DFT results

Compound & System & Method & Remark & Result \\
\hline
clean (2 × 1) Ge(001) surface & band of the antisymmetric B-H stretch of BH2 bonded to two Ge (one mode per cell) at the reacting site after the step BH3(g) → BH2* + H* (at the two atoms of one dimer (bare Ge and bare Ge)), 2.6 nm² surface cell & rev-vdW-DF2 & other bonds also changed, which the equation doesn't show; the product may have lower forms & mean internuclear distance r of the bonds taking part in the stretch 1.209 Å \\
Si(110) with adsorbed H covering the rest of the surface & band of the antisymmetric C-H stretch of CH3 bonded to Si (2 modes per cell) at the reacting site after the step Ga(CH3)3(g) → Ga(CH3)2* + CH3* (at two bonded surface atoms (bare Si and bare Si)), 1.3 nm² surface cell & GGA-PBEsol & the product may have lower forms & mean internuclear distance r of the bonds taking part in the stretch 1.104 Å \\
W(110)-(2×1)-O surface, 0.5 ML O in threefold hollows & band of the W-O stretch of O bonded to Hf and three W (the 2nd highest in wavenumber of 3 such; one mode per cell) at the reacting site after the step HfCl4 → HfCl3* + Cl*, 1.1 nm² surface cell & rev-vdW-DF2 & the product may have lower forms & mean internuclear distance r of the bonds taking part in the stretch 2.092 Å \\
α-cristobalite SiO2(101) with 4.9 single silanols per nm² & band of the Si-O stretch of O bonded to Hf and Si (mixed with the Hf-O stretch of O bonded to Hf and Si; one mode per cell) at the reacting site before the step O-HfI3* + H → O-HfI2* + HI (earlier: HfI4 binds at O-H and loses I as HI), 1.6 nm² cell & r²SCAN+rVV10 & - & mean internuclear distance r of the bonds taking part in the stretch 1.622 Å; Cartesian harmonic force constant k coupling the two atoms along their bond 22.3 eV/Å²; share of the assigned vibration in the band 52 % \\
bare Pt(111) & band of the Hf-Cl stretch of Cl bonded to Hf (2 modes per cell) at the reacting site after the step HfCl4 → HfCl3* + Cl*, 1.1 nm² cell & rev-vdW-DF2 & the product may have lower forms & mean internuclear distance r of the bonds taking part in the stretch 2.339 Å \\
amorphous InGaZnO4 with 6.9 OH per nm² & band of the O-H stretch of hydrogen-bonded OH bonded to Ga and In (the lower in wavenumber of 2 such; one mode per cell) at the reacting site after the step O-H* + O-WF5* → (O)2WF4* + HF (earlier: WF6 binds at O-H and loses F as HF), 1.2 nm² cell & r²SCAN+rVV10 & one small patch, and a learned potential made the glass; the product may have lower forms & mean internuclear distance r of the bonds taking part in the stretch 0.992 Å; Cartesian harmonic force constant k coupling the two atoms along their bond 36.0 eV/Å²; dHB(H···O) 1.71 Å \\
NH2/NH-terminated β-Si3N4(0001) (6.0 NH2 nm⁻², 6.0 NH nm⁻²) & band of the symmetric N-H stretch of weakly hydrogen-bonded NH2 bonded to Si (one mode per cell) at the reacting site after the step N-H* + N-HfCl3* → (N)2HfCl2* + HCl (earlier: HfCl4 binds at N-H and loses Cl as HCl), 1.5 nm² surface cell & rev-vdW-DF2 & the product may have lower forms & mean internuclear distance r of the bonds taking part in the stretch 1.017 Å \\
otherwise clean Si0.25Ge0.75(001)-2×1 & band of the Si-H stretch of SiH bonded to two Ge and Si (one mode per cell) at the reacting site before the step Cl* + H* → HCl(g) (at neighbouring atoms of two dimers in one row (Si-Cl and Si-H)), 2.5 nm² cell & r²SCAN+rVV10 & - & mean internuclear distance r of the bonds taking part in the stretch 1.490 Å; Cartesian harmonic force constant k coupling the two atoms along their bond 16.4 eV/Å² \\